full-Heusler TaFe2Al in Fm-3m, at 8 GPa
functional: LDA
volume: 11.8 Å3/atom

CaLa2Zn in P4/mmm, +1.6% biaxial strain in the (100) plane
functional: PBEsol
volume: 32.0 Å3/atom

HfZrTi2Ge2Si6 in C2
functional: r2SCAN
volume: 15.6 Å3/atom

SrHfO3 in Cmcm, -1% biaxial strain in the (001) plane
functional: r2SCAN
volume: 13.5 Å3/atom

V3PtN in Pm-3m
functional: SevenNet-0 (machine-learned potential)
volume: 12.5 Å3/atom

Ti5Co in Cmmm
functional: r2SCAN
volume: 15.6 Å3/atom

Sr3Cu2O5 in Immm
functional: HSE06
volume: 14.0 Å3/atom

IrCu7 in P4/mmm
functional: N12
volume: 11.9 Å3/atom

calcium peroxide (CaO2) in Immm, at 10 GPa
functional: PBEsol
volume: 11.6 Å3/atom

ZrTi2ZnIn2 in I4/mmm
functional: r2SCAN
volume: 18.7 Å3/atom

Ti2CO in R3m
functional: LDA+U
volume: 10.1 Å3/atom

Nb3W5 in Cmmm
functional: HSE06
volume: 16.4 Å3/atom

CuNiSn in P4/nmm
functional: MACE-MPA-0 (machine-learned potential)
volume: 15.6 Å3/atom

Ti3NbPd8 in Immm
functional: PBEsol
volume: 15.1 Å3/atom

Mg2TiAl in P4/mmm
functional: r2SCAN
volume: 18.3 Å3/atom

Cu4Hg2SiGeS8 in Pm
functional: PBEsol
volume: 19.1 Å3/atom